compound	space group	system	method	remark	net spin moment of the cell [μB]	largest spin moment on one atom [μB]
MnBiS₂Cl	Pnma	neutral Cl vacancy (V_Cl), 40-atom simulation cell	r2SCAN	not the ground state; doubtful: the moment doesn't fit the electron count, so bands are partly filled on this k-mesh	39.5	4.528
RbO4Br	Pnma	neutral Br vacancy, 48-atom cell	vdW-DF-C09	-	3	0.801
W₄STe₇	P3m1	As on the Te site (As_Te) (site 1 of 7), sublattice concentration 1/28	vdW-DF2	doubtful	0.333	0.051
orthorhombic CuGeO₃	-	F on the O site (F_O) (3-fold site), sublattice concentration 1/18	r2SCAN+D3(BJ)	not the ground state	5	0.702